Simulation summary

Substitutional Co on the Ti site (Co<sub>Ti</sub>) in anatase titania (charge +2, spin 3/2, about C1 symmetry, nucleus: Ti with 6 O at 1.86 to 2.32 Å, 3.13 Å from the atom with the most spin) was studied in PBEsol on HSE06 geometries (remark: not checked against measurements; a lower, rearranged state exists; another electronic state than HSE06's), where its C<sub>Q</sub>(⁴⁷Ti) equals 24.4 MHz.
Substitutional Tc on the Ti site (Tc<sub>Ti</sub>) in antiferrodistortive strontium titanium oxide (charge 0, spin 3/2, about C1 symmetry, nucleus: Ti with 6 O at 1.88 to 2.05 Å, 3.9 Å from the atom with the most spin, mean of 3 alike) was studied in DD-PBE0 on HSE06 geometries (remark: not checked against measurements; some of the distortion may be the host's own), where its C<sub>Q</sub>(⁴⁷Ti) equals 3.06 MHz.
The Ge-Ti pair (Ge<sub>Al</sub>–Ti<sub>Al</sub>) in wurtzite aluminium nitride (charge +1, spin 1/2, about Cs symmetry, nucleus: Ti with 4 N at 1.95 to 2.11 Å, part of the defect and with the most spin) was studied in HSE06 (remark: not checked against measurements), where its C<sub>Q</sub>(⁴⁷Ti) equals -36.1 MHz and its EFG asymmetry (V<sub>xx</sub> − V<sub>yy</sub>)/V<sub>zz</sub> equals 0.15.